Task: estimate the r²SCAN result for HgRh₂S₄ (#10).
Answer: density 6.02 g/cm³, energy above competing phases 96 meV/atom and cohesive energy 3.76 eV/atom

Task: estimate the r²SCAN result for BaSc₄Os₂SnGe (#129).
Answer: density 7.32 g/cm³, cohesive energy 5.27 eV/atom and states at Fermi level 0.386 per eV per atom

Task: estimate the r²SCAN result for V₃AgZn₂ (#67) (spin-unpolarized).
Answer: density 7.67 g/cm³ and cohesive energy 3.30 eV/atom

Task: estimate the r2SCAN+rVV10 result for AlWO3(OH)3 (P63).
Answer: density 4.64 g/cm³, energy above competing phases 48 meV/atom and cohesive energy 5.32 eV/atom
As measured, AlWO3(OH)3 (anthoinite) has a density of 4.6 g/cm³.